Simulation summary

Formula, Space group, Functional, Result
ordered Ba0.5Sr0.5Te, Fm-3m, GGA-PBE, calculated smallest valence-to-conduction band separation at the same k-point 0.83 eV
Na2Li2Si3O8, I-4, HSE06, calculated smallest valence-to-conduction band separation at the same k-point 6.19 eV
RbCu2I3, Cmcm, HSE06, calculated smallest valence-to-conduction band separation at the same k-point 3.55 eV
W2ReOsB2, Fmm2, r²SCAN, net magnetic moment μ 0.00 Bohr magnetons per atom
h-LiMnBO3, -, GGA-PBEsol, net magnetic moment μ 0.00 Bohr magnetons per atom
CoMn(BO3)2, R-3, r2SCAN+U, highest magnetic moment on any atom 2.65 μB; saturation magnetization 0.00 T; energy advantage of parallel spin alignment over the best alternative arrangement -11 meV per magnetic atom
Mn6Sn2B, P-3m1, HSE06, calculated bandgap 0.00 eV
ScRh6Si3P, P-6m2, r²SCAN, bulk modulus B 227 GPa